Relaxed structures from a DFT study of SiHCl3 adsorbed on Si-terminated PtSi(011) (axes b < a < c) precovered with 3.8 CH2CHCH2 per nm²

They can include metastable forms and reference structures, such as a clean host or a free molecule. Learned potentials proposed many of the starting structures, and made any amorphous part.

A slab (C18Cl3H31Pt48Si49), relaxed in rev-vdW-DF2 with the first 48 atoms held:
149
Lattice="13.2958 0 0 -5.9615 11.8844 0 0 0 27.5" pbc="T T F"
Si 6.135 1.099 6
Si 12.101 1.52 6
Si 1.321 4.07 6
Si 7.286 4.491 6
Si -3.494 7.041 6
Si 2.472 7.462 6
Si 4.988 10.012 6
Si -2.342 10.433 6
Pt 3.877 0.831 6.859
Pt 8.06 2.352 6.859
Pt -0.938 3.802 6.859
Pt 3.245 5.323 6.859
Pt 7.544 6.773 6.859
Pt -1.569 8.294 6.859
Pt 2.729 9.744 6.859
Pt 6.912 11.265 6.859
Pt 10.164 0.376 7.21
Pt 1.167 1.826 7.21
Pt 5.35 3.347 7.21
Pt 9.648 4.797 7.21
Pt 0.535 6.318 7.21
Pt 4.834 7.768 7.21
Pt -4.279 9.289 7.21
Pt 0.019 10.739 7.21
Si 7.906 0.108 8.069
Si 10.422 2.658 8.069
Si 3.091 3.079 8.069
Si 5.607 5.629 8.069
Si -1.723 6.051 8.069
Si 0.793 8.601 8.069
Si 6.758 9.022 8.069
Si -4.021 11.572 8.069
Si 4.608 0.151 9.099
Si 7.124 2.701 9.099
Si -0.206 3.122 9.099
Si 2.31 5.672 9.099
Si 8.275 6.093 9.099
Si -2.505 8.643 9.099
Si 3.461 9.065 9.099
Si 5.977 11.615 9.099
Pt 0.567 0.984 9.958
Pt 4.866 2.433 9.958
Pt 9.049 3.955 9.958
Pt 0.051 5.405 9.958
Pt 4.234 6.926 9.958
Pt 8.533 8.376 9.958
Pt -0.58 9.897 9.958
Pt 3.719 11.347 9.958
Pt -2.692 6.402 10.246
Pt 6.937 0.469 10.278
Pt 11.182 1.956 10.256
Pt 2.121 3.437 10.279
Pt 6.364 4.925 10.254
Pt 1.55 7.904 10.26
Pt 5.792 9.379 10.253
Pt -3.265 10.877 10.251
Si 2.849 1.295 11.08
Si 8.939 1.642 11.085
Si -1.941 4.25 11.089
Si 4.124 4.608 11.082
Si 6.534 7.226 11.088
Si -0.706 7.593 11.08
Si 1.704 10.211 11.085
Si 7.774 10.573 11.091
Si -0.431 1.179 12.316
Si 5.523 1.617 12.292
Si 8.026 4.144 12.297
Si 0.719 4.558 12.28
Si 3.224 7.101 12.288
Si 9.189 7.543 12.272
Si -1.561 10.083 12.29
Si 4.359 10.543 12.291
Pt 10.519 0.98 13.037
Pt 5.701 3.934 13.042
Pt 10.026 5.328 12.971
Pt 0.896 6.883 13.013
Pt 5.196 8.307 12.99
Pt -3.918 9.87 12.983
Pt 3.596 0.388 13.144
Pt 1.548 2.358 13.109
Pt 0.399 11.288 13.101
Pt 7.813 1.858 13.171
Pt -1.218 3.372 13.217
Pt 3.006 4.812 13.172
Pt 7.249 6.341 13.2
Pt -1.826 7.787 13.201
Pt 2.435 9.302 13.157
Pt 6.636 10.76 13.212
Si 1.339 0.098 14.092
Si 3.822 2.686 14.134
Si 9.773 3.126 14.106
Si -0.974 5.666 14.088
Si 4.958 6.088 14.107
Si 7.506 8.638 14.073
Si 0.18 9.022 14.094
Si 2.677 11.622 14.117
C -1.646 7.681 15.519
C 6.87 10.632 15.535
H -2.689 7.858 15.804
C -0.693 8.832 15.793
H 5.832 10.812 15.828
C -5.47 11.777 15.793
H 5.092 0.419 15.926
H 7.314 4.013 15.913
C -1.139 6.29 15.877
H 2.451 6.548 15.947
C 7.371 9.236 15.875
H -0.06 0.829 15.976
C 4.244 2.445 15.994
C 9.407 3.348 15.977
C 4.629 6.228 15.991
H -1.251 9.769 15.962
H 3.468 10.317 16.035
C 3.074 11.349 15.977
H 5.22 2.945 16.128
H 9.844 0.155 16.271
H 9.155 2.335 16.334
C 8.304 4.298 16.291
H 4.595 5.179 16.337
C 4.336 1.024 16.439
H -1.898 5.708 16.419
C 3.38 6.943 16.378
H 6.613 8.65 16.418
H 8.317 9.225 16.437
H 10.349 3.658 16.456
H -0.2 6.295 16.451
H 5.514 6.698 16.452
H 3.49 2.999 16.58
H -0.015 8.653 16.646
H 1.012 10.88 16.591
H -4.764 11.602 16.622
H -0.602 3.111 16.756
C 1.871 11.514 16.841
C 8.438 5.454 16.951
H 7.582 6.104 17.137
C 3.325 8.009 17.184
H 9.402 5.787 17.343
C 3.592 0.473 17.405
H 2.377 8.487 17.439
H 4.226 8.436 17.635
H -2.246 11.31 17.692
C 7.713 0.492 17.857
H 2.844 1.05 17.954
H 8.538 1.142 18.159
Si -0.216 3.326 18.17
Cl 1.524 4.401 18.236
H 6.785 0.573 18.425
Cl 0.045 1.524 19.104
Cl -1.687 4.354 19.154

A slab (C18Cl3H31Pt48Si49), relaxed in rev-vdW-DF2 with the first 48 atoms held:
149
Lattice="13.2958 0 0 -5.9615 11.8844 0 0 0 27.5" pbc="T T F"
Si 6.135 1.099 6
Si 12.101 1.52 6
Si 1.321 4.07 6
Si 7.286 4.491 6
Si -3.494 7.041 6
Si 2.472 7.462 6
Si 4.988 10.012 6
Si -2.342 10.433 6
Pt 3.877 0.831 6.859
Pt 8.06 2.352 6.859
Pt -0.938 3.802 6.859
Pt 3.245 5.323 6.859
Pt 7.544 6.773 6.859
Pt -1.569 8.294 6.859
Pt 2.729 9.744 6.859
Pt 6.912 11.265 6.859
Pt 10.164 0.376 7.21
Pt 1.167 1.826 7.21
Pt 5.35 3.347 7.21
Pt 9.648 4.797 7.21
Pt 0.535 6.318 7.21
Pt 4.834 7.768 7.21
Pt -4.279 9.289 7.21
Pt 0.019 10.739 7.21
Si 7.906 0.108 8.069
Si 10.422 2.658 8.069
Si 3.091 3.079 8.069
Si 5.607 5.629 8.069
Si -1.723 6.051 8.069
Si 0.793 8.601 8.069
Si 6.758 9.022 8.069
Si -4.021 11.572 8.069
Si 4.608 0.151 9.099
Si 7.124 2.701 9.099
Si -0.206 3.122 9.099
Si 2.31 5.672 9.099
Si 8.275 6.093 9.099
Si -2.505 8.643 9.099
Si 3.461 9.065 9.099
Si 5.977 11.615 9.099
Pt 0.567 0.984 9.958
Pt 4.866 2.433 9.958
Pt 9.049 3.955 9.958
Pt 0.051 5.405 9.958
Pt 4.234 6.926 9.958
Pt 8.533 8.376 9.958
Pt -0.58 9.897 9.958
Pt 3.719 11.347 9.958
Pt -2.692 6.403 10.247
Pt 6.938 0.469 10.278
Pt 11.181 1.955 10.255
Pt 2.121 3.437 10.28
Pt 6.364 4.925 10.252
Pt 1.55 7.904 10.261
Pt 5.792 9.379 10.255
Pt -3.265 10.876 10.252
Si 2.849 1.295 11.08
Si 8.939 1.642 11.086
Si -1.942 4.251 11.086
Si 4.125 4.608 11.082
Si 6.533 7.226 11.088
Si -0.704 7.592 11.079
Si 1.704 10.21 11.085
Si 7.774 10.573 11.093
Si -0.429 1.177 12.316
Si 5.526 1.615 12.291
Si 8.03 4.141 12.299
Si 0.723 4.559 12.282
Si 3.222 7.098 12.291
Si 9.185 7.545 12.271
Si -1.563 10.085 12.288
Si 4.359 10.54 12.291
Pt 10.52 0.977 13.037
Pt 5.706 3.933 13.036
Pt 10.026 5.327 12.973
Pt 0.894 6.884 13.016
Pt 5.194 8.303 12.993
Pt -3.922 9.873 12.986
Pt 3.595 0.387 13.145
Pt 1.55 2.355 13.109
Pt 0.4 11.288 13.098
Pt 7.817 1.857 13.175
Pt -1.217 3.372 13.208
Pt 3.011 4.808 13.174
Pt 7.249 6.34 13.198
Pt -1.833 7.79 13.194
Pt 2.433 9.3 13.158
Pt 6.636 10.759 13.213
Si 1.335 0.1 14.103
Si 3.833 2.682 14.135
Si 9.783 3.122 14.112
Si -0.982 5.669 14.087
Si 4.962 6.082 14.109
Si 7.505 8.635 14.074
Si 0.174 9.025 14.093
Si 2.678 11.619 14.118
C -1.672 7.697 15.505
C 6.864 10.627 15.537
H -2.717 7.863 15.792
C -0.728 8.855 15.781
H 5.823 10.802 15.823
C -5.484 11.777 15.802
H 5.052 0.357 15.911
H 7.397 4.136 15.875
C -1.148 6.315 15.869
C 7.369 9.233 15.876
H -1.29 9.793 15.925
H -0.076 0.827 15.99
C 4.31 2.421 15.983
C 9.438 3.328 15.988
C 4.643 6.201 15.999
H 2.45 6.397 15.971
H 3.458 10.303 16.034
C 3.067 11.335 15.98
H 5.324 2.854 16.067
H 9.835 0.139 16.281
H 9.125 2.322 16.318
C 8.383 4.326 16.319
H 4.669 5.149 16.336
C 4.328 0.998 16.427
H -1.881 5.722 16.435
H -0.193 6.345 16.414
C 3.359 6.847 16.393
H 6.614 8.644 16.42
H 8.316 9.224 16.436
H 10.397 3.566 16.48
H 5.506 6.714 16.456
H 3.623 3.025 16.599
H -0.066 8.691 16.65
H 1.003 10.86 16.581
H -4.778 11.601 16.63
Cl 0.805 3.544 16.7
C 1.857 11.499 16.835
C 8.551 5.419 17.073
C 3.251 7.923 17.18
H 7.726 6.108 17.263
C 3.558 0.48 17.391
H 2.281 8.359 17.426
H 9.509 5.658 17.541
H 4.13 8.407 17.615
H -2.328 11.311 17.672
C 7.688 0.482 17.845
H 2.837 1.09 17.941
H 8.507 1.138 18.15
H 6.754 0.562 18.404
Si 0.599 4.27 18.604
H 0.897 5.715 18.625
Cl -1.327 3.956 19.23
Cl 1.894 3.292 19.849

A slab (C18Cl3H31Pt48Si49), relaxed in rev-vdW-DF2 with the first 48 atoms held:
149
Lattice="13.2958 0 0 -5.9615 11.8844 0 0 0 27.5" pbc="T T F"
Si 6.135 1.099 6
Si 12.101 1.52 6
Si 1.321 4.07 6
Si 7.286 4.491 6
Si -3.494 7.041 6
Si 2.472 7.462 6
Si 4.988 10.012 6
Si -2.342 10.433 6
Pt 3.877 0.831 6.859
Pt 8.06 2.352 6.859
Pt -0.938 3.802 6.859
Pt 3.245 5.323 6.859
Pt 7.544 6.773 6.859
Pt -1.569 8.294 6.859
Pt 2.729 9.744 6.859
Pt 6.912 11.265 6.859
Pt 10.164 0.376 7.21
Pt 1.167 1.826 7.21
Pt 5.35 3.347 7.21
Pt 9.648 4.797 7.21
Pt 0.535 6.318 7.21
Pt 4.834 7.768 7.21
Pt -4.279 9.289 7.21
Pt 0.019 10.739 7.21
Si 7.906 0.108 8.069
Si 10.422 2.658 8.069
Si 3.091 3.079 8.069
Si 5.607 5.629 8.069
Si -1.723 6.051 8.069
Si 0.793 8.601 8.069
Si 6.758 9.022 8.069
Si -4.021 11.572 8.069
Si 4.608 0.151 9.099
Si 7.124 2.701 9.099
Si -0.206 3.122 9.099
Si 2.31 5.672 9.099
Si 8.275 6.093 9.099
Si -2.505 8.643 9.099
Si 3.461 9.065 9.099
Si 5.977 11.615 9.099
Pt 0.567 0.984 9.958
Pt 4.866 2.433 9.958
Pt 9.049 3.955 9.958
Pt 0.051 5.405 9.958
Pt 4.234 6.926 9.958
Pt 8.533 8.376 9.958
Pt -0.58 9.897 9.958
Pt 3.719 11.347 9.958
Pt 6.936 0.46 10.247
Pt 11.179 1.961 10.261
Pt 2.124 3.436 10.254
Pt 6.364 4.934 10.252
Pt -2.692 6.411 10.278
Pt 1.553 7.897 10.255
Pt 5.788 9.379 10.279
Pt -3.265 10.867 10.252
Si 2.865 1.283 11.086
Si 8.924 1.649 11.081
Si -1.964 4.268 11.085
Si 4.106 4.63 11.092
Si 6.517 7.237 11.081
Si -0.69 7.584 11.085
Si 1.725 10.193 11.086
Si 7.791 10.55 11.081
Si -0.447 1.156 12.291
Si 5.519 1.602 12.271
Si 8.065 4.142 12.289
Si 0.691 4.598 12.291
Si 3.236 7.118 12.316
Si 9.19 7.556 12.292
Si -1.601 10.083 12.297
Si 4.387 10.501 12.282
Pt 10.521 0.941 13.016
Pt 1.526 2.36 12.991
Pt 5.708 3.929 12.986
Pt 0.89 6.919 13.035
Pt -3.925 9.874 13.037
Pt 0.396 11.269 12.972
Pt 10.026 5.345 13.1
Pt 7.26 6.33 13.149
Pt 5.214 8.298 13.109
Pt 3.581 0.396 13.196
Pt 7.797 1.846 13.197
Pt -1.235 3.359 13.158
Pt 2.969 4.814 13.213
Pt -1.815 7.798 13.172
Pt 2.448 9.314 13.207
Pt 6.675 10.75 13.173
Si 1.292 0.14 14.107
Si 3.838 2.69 14.07
Si 9.803 3.081 14.096
Si -0.991 5.678 14.116
Si 5 6.041 14.102
Si 7.494 8.625 14.134
Si 0.15 9.064 14.106
Si 2.685 11.611 14.091
C 7.963 1.749 15.513
C 3.198 4.673 15.536
H 6.917 1.919 15.795
C 8.908 2.906 15.787
H 2.157 4.841 15.825
C 4.139 5.829 15.801
C 8.482 0.366 15.877
C 3.712 3.282 15.874
H 8.347 3.844 15.936
H -2.267 9.992 15.903
C 0.981 0.272 15.995
H 12.079 0.41 16.021
H -0.207 4.365 16.03
C -0.598 5.397 15.977
H 8.708 6.329 15.95
H 3.579 6.76 15.982
C 7.947 8.387 15.991
C -0.193 9.27 15.981
H -4.342 8.833 16.086
H 0.211 6.085 16.275
H -0.463 8.256 16.322
C -1.28 10.232 16.317
H -4.933 11.111 16.349
H 9.431 0.383 16.433
H 1.839 0.808 16.435
C -0.309 0.903 16.392
H 2.966 2.69 16.427
H 4.665 3.278 16.425
H 1.78 11.658 16.434
C 7.977 6.971 16.455
H 0.761 9.547 16.46
H 10.638 4.92 16.587
H 4.845 5.659 16.631
H 7.243 8.992 16.586
H 9.575 2.739 16.651
Cl 4.355 9.399 16.729
C -1.804 5.559 16.838
C -1.136 11.348 17.041
C -0.423 2.01 17.133
H 3.978 0.123 17.237
H 11.899 2.429 17.393
C 7.208 6.458 17.423
H 0.456 2.532 17.524
H -0.175 11.638 17.474
H 7.29 5.41 17.72
C -1.93 6.425 17.85
H 6.476 7.069 17.958
H -1.11 7.082 18.151
H -2.861 6.504 18.413
Si 4.06 9.666 18.737
Cl 2.052 9.613 19.143
Cl 4.827 11.475 19.296
H 4.735 8.588 19.488

A slab (C18Cl3H31Pt48Si49), relaxed in rev-vdW-DF2 with the first 48 atoms held:
149
Lattice="13.2958 0 0 -5.9615 11.8844 0 0 0 27.5" pbc="T T F"
Si 6.135 1.099 6
Si 12.101 1.52 6
Si 1.321 4.07 6
Si 7.286 4.491 6
Si -3.494 7.041 6
Si 2.472 7.462 6
Si 4.988 10.012 6
Si -2.342 10.433 6
Pt 3.877 0.831 6.859
Pt 8.06 2.352 6.859
Pt -0.938 3.802 6.859
Pt 3.245 5.323 6.859
Pt 7.544 6.773 6.859
Pt -1.569 8.294 6.859
Pt 2.729 9.744 6.859
Pt 6.912 11.265 6.859
Pt 10.164 0.376 7.21
Pt 1.167 1.826 7.21
Pt 5.35 3.347 7.21
Pt 9.648 4.797 7.21
Pt 0.535 6.318 7.21
Pt 4.834 7.768 7.21
Pt -4.279 9.289 7.21
Pt 0.019 10.739 7.21
Si 7.906 0.108 8.069
Si 10.422 2.658 8.069
Si 3.091 3.079 8.069
Si 5.607 5.629 8.069
Si -1.723 6.051 8.069
Si 0.793 8.601 8.069
Si 6.758 9.022 8.069
Si -4.021 11.572 8.069
Si 4.608 0.151 9.099
Si 7.124 2.701 9.099
Si -0.206 3.122 9.099
Si 2.31 5.672 9.099
Si 8.275 6.093 9.099
Si -2.505 8.643 9.099
Si 3.461 9.065 9.099
Si 5.977 11.615 9.099
Pt 0.567 0.984 9.958
Pt 4.866 2.433 9.958
Pt 9.049 3.955 9.958
Pt 0.051 5.405 9.958
Pt 4.234 6.926 9.958
Pt 8.533 8.376 9.958
Pt -0.58 9.897 9.958
Pt 3.719 11.347 9.958
Pt 6.937 0.461 10.246
Pt 11.179 1.962 10.261
Pt 2.124 3.437 10.254
Pt 6.364 4.934 10.253
Pt -2.692 6.41 10.278
Pt 1.553 7.898 10.255
Pt 5.788 9.379 10.28
Pt -3.265 10.867 10.252
Si 2.866 1.284 11.086
Si 8.924 1.65 11.081
Si -1.963 4.268 11.086
Si 4.107 4.63 11.092
Si 6.516 7.237 11.081
Si -0.69 7.584 11.084
Si 1.726 10.194 11.086
Si 7.791 10.551 11.083
Si -0.446 1.157 12.291
Si 5.52 1.604 12.271
Si 8.065 4.143 12.29
Si 0.691 4.599 12.292
Si 3.237 7.12 12.315
Si 9.19 7.557 12.291
Si -1.6 10.085 12.297
Si 4.389 10.502 12.282
Pt 10.523 0.942 13.017
Pt 1.527 2.362 12.99
Pt 5.708 3.931 12.988
Pt 0.89 6.921 13.036
Pt -3.924 9.876 13.036
Pt 0.398 11.271 12.971
Pt 10.026 5.346 13.1
Pt 7.26 6.331 13.148
Pt 5.215 8.299 13.11
Pt 3.582 0.397 13.196
Pt 7.799 1.847 13.198
Pt -1.234 3.36 13.16
Pt 2.968 4.816 13.211
Pt -1.815 7.801 13.171
Pt 2.449 9.315 13.207
Pt 6.676 10.752 13.176
Si 1.295 0.142 14.107
Si 3.838 2.692 14.071
Si 9.804 3.082 14.096
Si -0.992 5.681 14.117
Si 4.999 6.043 14.103
Si 7.497 8.625 14.134
Si 0.151 9.067 14.106
Si 2.687 11.611 14.09
C 7.968 1.747 15.515
C 3.19 4.68 15.533
H 6.922 1.919 15.797
C 8.916 2.901 15.79
H 2.148 4.848 15.82
C 4.131 5.835 15.798
C 8.484 0.362 15.876
C 3.703 3.288 15.873
H 8.357 3.839 15.949
H 8.661 6.299 15.947
H -2.246 10.068 15.88
C 0.994 0.273 15.997
H 12.101 0.51 16.025
H -0.218 4.382 16.045
C -0.611 5.413 15.981
H 3.571 6.768 15.974
C 7.966 8.38 15.987
C -0.197 9.278 15.979
H -4.308 8.792 16.065
H 0.194 6.106 16.281
H -0.5 8.272 16.315
C -1.258 10.27 16.312
H -4.966 11.108 16.343
H 9.431 0.378 16.434
H 1.877 0.766 16.439
C -0.266 0.957 16.403
H 2.954 2.697 16.421
H 4.652 3.285 16.43
H 1.78 11.654 16.43
C 7.955 6.965 16.456
H 0.761 9.525 16.465
H 9.588 2.727 16.649
H 10.62 4.937 16.576
H 4.832 5.668 16.633
H 7.291 9.01 16.59
Cl 4.401 9.425 16.718
C -1.825 5.58 16.83
C -1.092 11.369 17.057
C -0.331 2.056 17.162
H 4.041 0.168 17.251
H 12.01 2.513 17.429
C 7.18 6.479 17.433
H -0.13 11.62 17.512
H 0.57 2.534 17.559
H 7.232 5.43 17.734
C -1.963 6.453 17.834
H 6.472 7.114 17.973
H -1.148 7.114 18.138
H -2.9 6.534 18.388
Si 4.092 9.697 18.723
Cl 2.091 9.527 19.129
Cl 4.747 11.555 19.264
H 4.831 8.67 19.485
